Calculations on substitutional gallium on the zirconium site paired with substitutional fluorine on the oxygen site (Ga$_{Zr}$–F$_{O}$) in baddeleyite (zirconium dioxide) (charge +1, spin 1/2, on the O site with 3 Zr at a mean 2.09 Å, about C1 symmetry, nucleus: Zr with 7 O at 2.03 to 2.30 Å, 2.3 Å from the atom with the most spin) with DD-PBE0 on HSE06 geometries (remark: a lower, rearranged state exists; the isotropic part lacks core polarization) yield a Zr-91 spin-dipolar hyperfine constant A$_{dip}$ (A∥ = A$_{iso}$ + 2A_dip) of 0.48 MHz.